Simulation summary

We ran G0W0@ωB97X-D3(BJ)//ωB97X-D3(BJ) on gaseous Ru(allyl)Br (name: (allyl)bromoruthenium) (remark: not checked against measurements) and found that its binding energy of occupied level 19 (counted from the highest, with levels of like energy grouped) is 19.6 eV, its binding energy of occupied level 20 (counted from the highest, with levels of like energy grouped) is 22.4 eV, its binding energy of occupied level 21 (counted from the highest, with levels of like energy grouped) is 22.6 eV and its binding energy of occupied level 22 (counted from the highest, with levels of like energy grouped) is 26.1 eV.

We ran G0W0@ωB97X-D3(BJ)//ωB97X-D3(BJ) on gaseous FeBr2(CO)2 (name: dibromodicarbonyliron) (remark: not checked against measurements) and found that its binding energy of occupied level 19 (counted from the highest, with levels of like energy grouped) is 18.1 eV, its binding energy of occupied level 20 (counted from the highest, with levels of like energy grouped) is 20.9 eV, its binding energy of occupied level 21 (counted from the highest, with levels of like energy grouped) is 23.2 eV and its binding energy of occupied level 22 (counted from the highest, with levels of like energy grouped) is 37.2 eV.

When gaseous MoCpMe2 (name: (cyclopentadienyl)dimethylmolybdenum) is calculated with G0W0@ωB97X-D3(BJ)//ωB97X-D3(BJ) (remark: not checked against measurements; a ground state's spin is unsure), the binding energy of occupied level 19 (counted from the highest, with levels of like energy grouped) is 20.6 eV, the binding energy of occupied level 20 (counted from the highest, with levels of like energy grouped) is 23.1 eV and the binding energy of occupied level 21 (counted from the highest, with levels of like energy grouped) is 27.5 eV.

We ran G0W0@ωB97X-D3(BJ)//ωB97X-D3(BJ) on gaseous Mo(tBu)Cl5 (name: (tert-butyl)pentachloromolybdenum) (remark: not checked against measurements) and found that its binding energy of occupied level 19 (counted from the highest, with levels of like energy grouped) is 16.5 eV, its binding energy of occupied level 20 (counted from the highest, with levels of like energy grouped) is 18.8 eV, its binding energy of occupied level 21 (counted from the highest, with levels of like energy grouped) is 23.1 eV, its binding energy of occupied level 22 (counted from the highest, with levels of like energy grouped) is 24.0 eV, its binding energy of occupied level 23 (counted from the highest, with levels of like energy grouped) is 24.8 eV and its binding energy of occupied level 24 (counted from the highest, with levels of like energy grouped) is 25.4 eV.

We ran G0W0@ωB97X-D3(BJ)//ωB97X-D3(BJ) on gaseous TaCl4(NEt2) (name: tetrachloro(diethylamido)tantalum) (remark: not checked against measurements) and found that its binding energy of occupied level 19 (counted from the highest, with levels of like energy grouped) is 23.7 eV, its binding energy of occupied level 20 (counted from the highest, with levels of like energy grouped) is 24.2 eV, its binding energy of occupied level 21 (counted from the highest, with levels of like energy grouped) is 24.3 eV, its binding energy of occupied level 22 (counted from the highest, with levels of like energy grouped) is 24.9 eV, its binding energy of occupied level 23 (counted from the highest, with levels of like energy grouped) is 25.0 eV and its binding energy of occupied level 24 (counted from the highest, with levels of like energy grouped) is 28.6 eV.

We ran G0W0@ωB97X-D3(BJ)//ωB97X-D3(BJ) on gaseous Mn(iPr-amd) (name: (N,N'-diisopropylacetamidinato)manganese) (remark: not checked against measurements) and found that its binding energy of occupied level 19 (counted from the highest, with levels of like energy grouped) is 13.1 eV, its binding energy of occupied level 20 (counted from the highest, with levels of like energy grouped) is 13.6 eV, its binding energy of occupied level 21 (counted from the highest, with levels of like energy grouped) is 13.7 eV, its binding energy of occupied level 22 (counted from the highest, with levels of like energy grouped) is 14.1 eV, its binding energy of occupied level 23 (counted from the highest, with levels of like energy grouped) is 14.3 eV and its binding energy of occupied level 24 (counted from the highest, with levels of like energy grouped) is 14.7 eV.

When gaseous (SiMe2OMe)2O (name: 1,3-dimethoxytetramethyldisiloxane) is calculated with G0W0@ωB97X-D3(BJ)//ωB97X-D3(BJ), the binding energy of occupied level 19 (counted from the highest, with levels of like energy grouped) is 17.0 eV and the binding energy of occupied level 20 (counted from the highest, with levels of like energy grouped) is 18.2 eV.

When gaseous Ni(OH)(hfac) (name: (hexafluoroacetylacetonato)(hydroxo)nickel) is calculated with G0W0@ωB97X-D3(BJ)//ωB97X-D3(BJ) (remark: not checked against measurements), the binding energy of occupied level 19 (counted from the highest, with levels of like energy grouped) is 15.2 eV, the binding energy of occupied level 20 (counted from the highest, with levels of like energy grouped) is 15.2 eV, the binding energy of occupied level 21 (counted from the highest, with levels of like energy grouped) is 15.3 eV, the binding energy of occupied level 22 (counted from the highest, with levels of like energy grouped) is 15.6 eV, the binding energy of occupied level 23 (counted from the highest, with levels of like energy grouped) is 15.7 eV and the binding energy of occupied level 24 (counted from the highest, with levels of like energy grouped) is 15.7 eV.

When gaseous MoCl4Br (name: bromotetrachloromolybdenum) is calculated with G0W0@ωB97X-D3(BJ)//ωB97X-D3(BJ) (remark: not checked against measurements), the binding energy of occupied level 19 (counted from the highest, with levels of like energy grouped) is 25.4 eV and the binding energy of occupied level 20 (counted from the highest, with levels of like energy grouped) is 26.1 eV.

When gaseous Cu(hfac)2 (name: bis(hexafluoroacetylacetonato)copper) is calculated with G0W0@ωB97X-D3(BJ)//ωB97X-D3(BJ) (remark: not checked against measurements), the binding energy of occupied level 19 (counted from the highest, with levels of like energy grouped) is 15.2 eV, the binding energy of occupied level 20 (counted from the highest, with levels of like energy grouped) is 15.3 eV, the binding energy of occupied level 21 (counted from the highest, with levels of like energy grouped) is 15.6 eV, the binding energy of occupied level 22 (counted from the highest, with levels of like energy grouped) is 15.7 eV, the binding energy of occupied level 23 (counted from the highest, with levels of like energy grouped) is 15.7 eV and the binding energy of occupied level 24 (counted from the highest, with levels of like energy grouped) is 15.9 eV.

We ran G0W0@ωB97X-D3(BJ)//ωB97X-D3(BJ) on gaseous WOF4(NHMe2) (name: (dimethylamine)tetrafluorooxotungsten) (remark: not checked against measurements) and found that its binding energy of occupied level 19 (counted from the highest, with levels of like energy grouped) is 29.0 eV, its binding energy of occupied level 20 (counted from the highest, with levels of like energy grouped) is 29.8 eV, its binding energy of occupied level 21 (counted from the highest, with levels of like energy grouped) is 36.2 eV and its binding energy of occupied level 22 (counted from the highest, with levels of like energy grouped) is 36.8 eV.